First-principles data

When MgCuSi (P4/nmm) is calculated with r2SCAN meta-GGA, the net magnetization is 0.00 μB per atom.
When PtB (P63/mmc) is calculated with DFT (PBE), the net magnetization is 0.00 μB per atom.
When Be3Te2Se (Cmc21) is calculated with HSE06 hybrid DFT, the net magnetization is 0.00 μB per atom.
We ran r2SCAN+rVV10 on KAcRh4As4 (Cmmm) and found that its net magnetization is 0.00 μB per atom.
When NaTaN2 (R-3m) is calculated with r2SCAN meta-GGA, the net magnetization is 0.00 μB per atom.
When Tb5Ni2Tl (I4/mcm) is calculated with r2SCAN meta-GGA (remark: 4f moments left out; the magnetic order is undecided), the net magnetization is 0.04 μB per atom.
When TbNi3CuIn (R3m) is calculated with r2SCAN meta-GGA (remark: 4f moments left out), the net magnetization is 0.00 μB per atom.
When Nd3ScTi4O14 (R-3m) is calculated with r2SCAN meta-GGA (remark: 4f moments left out), the net magnetization is 0.00 μB per atom.
When La2TeI2 (R-3m) is calculated with vdW-DF3-opt2, the net magnetization is 0.00 μB per atom.
When Hg2AsCl2 (C2/m) is calculated with r2SCAN+rVV10, the net magnetization is 0.00 μB per atom.
We ran r2SCAN meta-GGA on tetragonal molybdenum monoboride and found that its net magnetization is 0.00 μB per atom.
We ran r2SCAN+rVV10 on NaCl-type silver(I) iodide and found that its net magnetization is 0.00 μB per atom.
We ran r2SCAN meta-GGA on Mg2Zr3As5 (C2/m) and found that its net magnetization is 0.00 μB per atom.
We ran r2SCAN meta-GGA on Li2TeO4 (P21/c) and found that its net magnetization is 0.00 μB per atom.
When Lu3Y2Pt2In (I4cm) is calculated with r2SCAN meta-GGA, the net magnetization is 0.07 μB per atom.
When Zr2Pb2C (P-3m1) is calculated with r2SCAN meta-GGA (remark: the magnetic order is undecided), the net magnetization is 0.06 μB per atom.